Simulation summary

Si, indium-oxygen pair (In(Si)–O(i)), charge 0, spin 1/2, about Cs symmetry, nucleus: Si with 3 Si at 2.32 to 2.35 Å and 1 In at 2.53 Å, 3.79 Å from the atom with the most spin; r2SCAN on HSE06 geometries; net spin on the atom (in its Voronoi cell): 0.122 electrons